DFT results

According to rev-vdW-DF2, the band of the bend of OH bonded to Si (mixed with the Si-O stretch of OH bonded to Si; motion of the slab's own bonds; one mode per cell) at the reacting site before the step O-SiMe3* + SiH2(NEt2)2 → O-SiH2(NEt2)* + SiMe3(NEt2) (earlier: SiMe3(NMe2) binds at O-H and loses NMe2 as HNMe2) on α-cristobalite SiO2(101) with a single-silanol density of 4.9 nm⁻² (cell area 1.6 nm²) (remark: such values missed their lab check in r2SCAN+rVV10) has a harm. freq. of 974 cm⁻¹.